Calculated properties

| Formula | Symmetry | Case | Functional | Remark | Specific surface energy [J/m²] |
|---|---|---|---|---|---|
| ZrTi2Sn | Cmcm | (001) surface | r2SCAN | - | 1.73 |
| cubic PtYSb (2 1 0) | F-43m | - | r2SCAN+rVV10 | - | 1.52 |
| tetragonal Al7MgLa2 (1 1 0) | P-4m2 | - | r2SCAN+rVV10 | - | 1.06 |
| ScGa15Te8Se32 | I-4 | (310) surface | r2SCAN | may be polar | 0.30 |